ZrCrNi4 (F-43m) by r²SCAN (remark: metallic, and in good metals electrons carry most of the heat) → bulk over shear modulus 1.95, longitudinal sound speed 6.11 km/s, transverse sound speed 3.37 km/s, mean sound speed 3.76 km/s, Debye temperature 478 K, minimum lattice thermal conductivity 1.3 W/(m K)